formula & case & functional & remark & relative energy of the initial state (zero: separated neutral site and H$_{2}$ gas molecule) [eV] \\
\hline
a regular Zn-O bond near the interface of amorphous HfO2 on amorphous InGaZn4O7 & 0.2 Å into the amorphous HfO2 from interface 1, total charge 0, reaction: Zn-O + H2 → Zn-H + H-O & RPBE & one path at one site in one model; an end point may not be fully relaxed; the reactants have a lower arrangement; not checked against measurements & 2.42 \\
an O vacancy near the interface of monoclinic HfO2(001) on amorphous SiO2 & 1.5 Å into the monoclinic HfO2 from interface 1, total charge 0, reaction: the O vacancy + H2 → 2 H on its cations & r2SCAN & one path at one site in one model; the H2 is bound to the site; the start was held apart, and is no minimum; not checked against measurements & -0.17 \\